Simulation summary

We ran r2SCAN meta-GGA on a (10-10)-cut slab of MgCd2S3 (approximately 10 Å thick, {211} in cubic notation) and found that its ionization potential is 5.23 eV.

When ordered Ba0.5Sr0.5O2 (space group Cmmm) is calculated with DD-r2SCANH, the theoretical band gap is 5.74 eV.

We ran HISS+SOC on a (100)-cut slab of Ni2InSn2 (thickness ≈ 9 Å, indexed as {100} in the underlying tetragonal cell) and found that its average DOS within approximately ±0.2 eV of the Fermi level is 0.294 states/eV per atom.

We ran HSE12s on a neutral W vacancy in HfNb2WN4 (space group P-6m2) (32-atom cell) and found that its average DOS within approximately ±0.4 eV of the Fermi level is 0.235 states/eV per atom.

When Si substituting for Ga in InGeGaTe3 (space group P3m1) (1 in 4) is calculated with r2SCAN-L (remark: doubtful), the average DOS within approximately ±0.4 eV of the Fermi level is 0.346 states/eV per atom.

We ran r2SCAN meta-GGA on a (110) slab of MgYAu2 (space group P4/mmm) (film thickness 4.8 Å) and found that its γ_surf is 0.90 J/m2.

We ran PET-OMat-S (machine-learned potential) on Fe at the Bi position in La7Bi2SbN2 (space group I4/mmm) (on 1 of 4 sublattice sites) and found that its substitution energy is 3.98 eV.

When the neutral Sr vacancy in SrYAgSe3 (space group P2_1/m) (24-atom cell, chemical potentials of the pure elements) is calculated with r2SCAN+rVV10, the defect formation enthalpy ΔHf is 6.43 eV.